Calculated properties

Fm-3m LiI(100) on I-42m Cu2HgSiTe4(001) by r²SCAN+rVV10 => ideal work of separation (W$_{sep}$) 0.393 J m⁻², shortest interatomic distance across the interface 2.82 Å, dipole potential step across the interface -0.424 eV
Ir(001)/corundum-type Al$_2$O$_3$(11$\bar{2}$0) stack by r²SCAN+rVV10 (remark: this method failed a lab check: a work of adhesion's change between two substrates) => separation work 1.96 J m⁻², work of adhesion (limited to the metal's work of cohesion) 1.96 J m⁻², Young–Dupré contact angle 117 degrees
Fm-3m LiI(111) on I-42d AgAlTe2(101) by r²SCAN+rVV10 => ideal work of separation (W$_{sep}$) 0.302 J m⁻², shortest interatomic distance across the interface 2.59 Å, dipole potential step across the interface 0.0538 eV
Fm-3m VN(100) on F-43m YPtSb(100) by r²SCAN+rVV10 (remark: this method failed a lab check: work of separation) => ideal work of separation (W$_{sep}$) 1.44 J m⁻²
F-43m ZnSe(100) on I4mm Pb2ZrTiO6(110) [perovskite (100)] by r²SCAN+rVV10 => ideal work of separation (W$_{sep}$) 1.10 J m⁻², shortest interatomic distance across the interface 1.93 Å, dipole potential step across the interface 0.782 eV
BN(0001) [P6$_3$/mmc]/MgO(100) [Fm$\bar{3}$m] interface by r²SCAN+rVV10 => ideal work of separation (W$_{sep}$) 0.399 J m⁻², shortest interatomic distance across the interface 2.90 Å, dipole potential step across the interface -0.127 eV
Pd$_2$Si(10$\bar{1}$0) [P$\bar{6}$2m]/BN(110) [F$\bar{4}$3m] interface by r²SCAN+rVV10 (remark: this method failed a lab check: work of separation) => ideal work of separation (W$_{sep}$) 1.14 J m⁻²
SrF$_2$(111) [Fm$\bar{3}$m]/La$_2$O$_2$S(0001) [P$\bar{3}$m1] interface by r²SCAN+rVV10 => ideal work of separation (W$_{sep}$) 1.34 J m⁻², shortest interatomic distance across the interface 2.46 Å, dipole potential step across the interface 0.209 eV
P42/mnm MgF2(100) on I-42d AgAlTe2(110) by r²SCAN+rVV10 => ideal work of separation (W$_{sep}$) 0.425 J m⁻², shortest interatomic distance across the interface 1.85 Å, dipole potential step across the interface 0.0302 eV
YVO$_4$(100) [I4$_1$/amd]/In$_2$Se$_3$(10$\bar{1}$0) [P6$_1$] interface by r²SCAN+rVV10 => ideal work of separation (W$_{sep}$) 0.374 J m⁻², shortest interatomic distance across the interface 2.16 Å, dipole potential step across the interface -0.275 eV
Ta(110)/Hf-terminated SrHfO$_3$(101) stack by r²SCAN+rVV10 (remark: this method failed a lab check: a work of adhesion's change between two substrates) => separation work 1.99 J m⁻², work of adhesion (limited to the metal's work of cohesion) 1.99 J m⁻², Young–Dupré contact angle 108 degrees
SnSe(100) [Pnma]/In$_4$Te$_3$(010) [Pnnm] interface by r²SCAN+rVV10 => ideal work of separation (W$_{sep}$) 0.234 J m⁻², shortest interatomic distance across the interface 3.35 Å, dipole potential step across the interface -0.345 eV
Rh(001)/rutile-type SiO$_2$(110) stack by r²SCAN+rVV10 (remark: this method failed a lab check: a work of adhesion's change between two substrates) => separation work 1.32 J m⁻², work of adhesion (limited to the metal's work of cohesion) 1.32 J m⁻², Young–Dupré contact angle 125 degrees
R-3c Ga2O3(0001) on P63/mmc BN(0001) by r²SCAN+rVV10 => ideal work of separation (W$_{sep}$) 0.543 J m⁻², shortest interatomic distance across the interface 2.58 Å, dipole potential step across the interface 1.35 eV
Si(110) [Fd$\bar{3}$m]/KPrO$_2$(10$\bar{1}$4) [R$\bar{3}$m] interface by r²SCAN+rVV10 => ideal work of separation (W$_{sep}$) 0.955 J m⁻², shortest interatomic distance across the interface 1.62 Å, dipole potential step across the interface 2.31 eV
NiAl(110) [Pm$\bar{3}$m]/GeO$_2$(110) [P4$_2$/mnm] interface by r²SCAN+rVV10 (remark: this method failed a lab check: work of separation) => ideal work of separation (W$_{sep}$) 1.45 J m⁻²